DFT results

hexagonal AuSn(0001)/cubic C(111) contact; r2SCAN+rVV10 with HSE06 band edges (remark: this method failed a lab check: a barrier's change between two metals on one substrate); electron barrier: 4.08 eV; hole barrier: 1.22 eV
Fm-3m Rh(110) on R-3m NaInSe2(10-14); r2SCAN+rVV10 with HSE06 band edges (remark: this method failed a lab check: a barrier's change between two metals on one substrate); electron barrier: 0.306 eV; hole barrier: 1.48 eV